Formula & Space group & Method & V/N [Å³/atom] \\
\hline
SbIn$_2$Bi$_3$ & P$\bar{6}$m2 & CHGNet 0.3.0 (machine-learned potential) & 33 \\